Computed values

* Cs₂PuO₂Br₄ in P2₁/c: r2SCAN+U number of electrons in occupied 5p states per Cs atom 6.0, mean energy of the filled cesium 5p states measured from the valence band edge -6.44 eV, number of electrons in occupied 6d states per Pu atom 1.7, mean energy of the filled plutonium 6d states measured from the valence band edge -3.02 eV, number of electrons in occupied 5f states per Pu atom 4.9, mean energy of the filled plutonium 5f states measured from the valence band edge -2.27 eV